First-principles data

With rVV10, we obtain for an isolated sheet of Pt3S8Sn (No. 10) (2 layers) a cleavage energy of 0.46 J m⁻².
Calculations on ZrTi2Nb2N5 (I4mm) with r²SCAN yield a cell volume per atom of 10.6 Å3/atom.
With rev-vdW-DF2, we obtain for Cd_Zn in Al7Zn2 (No. 162) (1 in 6) (remark: doubtful: it includes the strain energy of another functional's geometry) an energy of substitution of 0.40 eV.
With r2SCAN+D3(BJ)-ATM, we obtain for the (010) surface plane of IrP2 (No. 14) (14.5 Å film) an E_surf of 2.12 J m⁻².
With GGA-PBEsol, we obtain for As4Ca3P2Sr3 (No. 189) a computed highest occupied to lowest unoccupied eigenvalue gap of 0.068 eV.
Calculations on the (11-20) surface plane of AuMn4N2Ni (No. 187) (5.6 Å film) with GGA-PBEsol yield an E_vac − E_F of 4.38 eV.
Calculations on the (001) surface plane of Ni2Sc2Zr3 (No. 12) (15.0 Å film) with r²SCAN yield an E_surf of 1.82 J m⁻².
Calculations on the (100) surface of W2RuPt (I4/mmm) (5.8 Å film) with HSE yield an E_vac − E_F of 4.66 eV.
Calculations on a (100) film of YPd2Au8 (about 7 Å thick (on the ordered crystal's own axes)) with r²SCAN yield an E_vac − E_F of 4.76 eV.
Calculations on the (11-20) surface plane of AlOZr6 (No. 148) (4.2 Å film) with GGA-PBEsol yield an E_surf of 2.03 J m⁻².
Calculations on Al2CuLaNi (No. 129) with SevenNet-0 (machine-learned potential) (remark: without LO-TO splitting) yield a highest optical phonon frequency at Γ of 290 1/cm.
Calculations on Ag_Pd (next to 4 Al and 8 Pd) in AlPd6Ta (No. 123) (1 in 24) with PET-OMat-S (machine-learned potential) yield an energy of substitution of 0.83 eV.
Calculations on the (11-20) surface plane of Al2O6W (No. 162) (9.5 Å film) with GGA-PBEsol yield an E_surf of 1.44 J m⁻².
Calculations on V_In^{0} (site 4 of 6) in AlAs4In6P3 (No. 8) (42-atom cell) with LDA (remark: doubtful: the cells may differ in a second way, such as a distortion that only some of them made, so their differences needn't come from the stated change) yield an electronic DOS in a window of about ±0.4 eV centered on the Fermi energy of 0.451 states/eV per atom.
With GGA-PBEsol, we obtain for Ga_Al (site 3 of 3) in Al3HfNi4 (No. 123) (1 in 12) an energy of substitution of 0.51 eV.
With PBE0, we obtain for Cr_Al (next to 3 C) in Al6C3N2 (No. 166) (1 in 18) (remark: doubtful: the moment doesn't fit the electron count, so bands are partly filled on this k-mesh) a net magnetic moment of the simulation cell (spin only) of 1.667 μ_B and a maximum site-projected spin moment of 1.976 μ_B.